SG4 predicts that Zr3RuZn2 (I4/mmm) (I4/mmm order with 67% unlike pairs) (remark: doubtful: it includes the strain energy of another functional's geometry) has an enthalpy of formation of -0.34 eV per atom.
hybrid DFT (HSE06) gives HgRhF6 (R-3) a maximum site-projected spin moment of 0.689 Bohr magnetons.
rVV10 predicts that GePb2C2Sn (I-4m2) has an electronic DOS in a window of about ±0.2 eV centered on the Fermi energy of 0.417 states/eV per atom.
hybrid DFT (HSE06) gives Sr4Ni3As (Pmm2) an enthalpy of formation of -0.31 eV per atom.
DFT-LDA gives C2H4N2Te2 (P2_1/c) a theoretical bandgap energy of 0.97 eV.
DFT (PBEsol) gives In4Al3N6Sb (R3m) (remark: doubtful) an electronic DOS in a window of about ±0.4 eV centered on the Fermi energy of 0.107 states/eV per atom.
DFT (PBEsol) gives RbKSrCr2O8 (R3m) (+4.5% biaxial strain in the (0001) plane, other dimensions held) a theoretical direct gap Eg,dir of 2.954 eV.
OFR2 predicts that Ga2B4N5As (P3m1) (on the lattice of Ga2B4N5P) has an electronic DOS in a window of about ±0.4 eV centered on the Fermi energy of 0.231 states/eV per atom.